First-principles data

We ran LDA on ZrTiSiGe (space group Pmmm) (remark: doubtful: it includes the strain energy of another functional's geometry) and found that its E<sub>form</sub> is -0.6 eV per atom.
We ran HSE06+D3(BJ) on C<sub>10</sub>H<sub>24</sub>N<sub>2</sub>O<sub>4</sub> (space group #12) (remark: doubtful: it includes the strain energy of another functional's geometry) and found that its E<sub>form</sub> is -0.4 eV per atom.
We ran HSE06 on CoAl8 (space group I4/mmm) (remark: doubtful: it includes the strain energy of another functional's geometry) and found that its E<sub>form</sub> is 0.0 eV per atom.
When ordered LaPt<sub>2</sub>Ga<sub>0.5</sub>Al<sub>1.5</sub> (space group #115) is calculated with PET-OMat-S (machine-learned potential), the E<sub>form</sub> is -1.1 eV per atom.
We ran r2SCAN on ordered Cd<sub>0.2</sub>Zn<sub>0.8</sub>O (space group #71) and found that its E<sub>form</sub> is -1.5 eV per atom.
When Nb3MoN3 (space group Immm) is calculated with r2SCAN+rVV10, the E<sub>form</sub> is -1.0 eV per atom.
When Hg<sub>2</sub>InY<sub>2</sub> (space group #127) is calculated with WC (remark: doubtful: it includes the strain energy of another functional's geometry), the E<sub>form</sub> is -0.6 eV per atom.
When manganese distannide (space group #140) is calculated with optPBE-vdW (remark: doubtful: it includes the strain energy of another functional's geometry), the E<sub>form</sub> is 0.1 eV per atom. As measured, MnSn2 (I4/mcm) has a formation enthalpy of -27.4 kJ/mol (tetragonal, 298 K).
We ran LDA on BiMoN<sub>3</sub> (space group #40) and found that its E<sub>form</sub> is -0.1 eV per atom.
When VMo2Si3C6 (space group P3m1) is calculated with HSE06 (remark: doubtful: it includes the strain energy of another functional's geometry), the E<sub>form</sub> is 0.2 eV per atom.
We ran LDA on Cu<sub>3</sub>FeZr<sub>4</sub> (space group #123) (remark: doubtful: it includes the strain energy of another functional's geometry) and found that its E<sub>form</sub> is -0.1 eV per atom.
When D1a Ni<sub>4</sub>W is calculated with r2SCAN (remark: doubtful: it includes the strain energy of another functional's geometry), the E<sub>form</sub> is -0.1 eV per atom.
When Ru8Ag (space group I4/mmm) is calculated with PBEsol, the E<sub>form</sub> is 0.2 eV per atom.
When Hf2V2CN3 (space group Cmmm) is calculated with PBEsol, the E<sub>form</sub> is -1.3 eV per atom.
We ran rMS-RPBEl on plutonium disilicide (space group #191) (remark: not the ground state) and found that its E<sub>form</sub> is -0.5 eV per atom.
When Ir<sub>7</sub>Ru (space group #225) is calculated with HSE06 (remark: doubtful: it includes the strain energy of another functional's geometry), the E<sub>form</sub> is 0.0 eV per atom.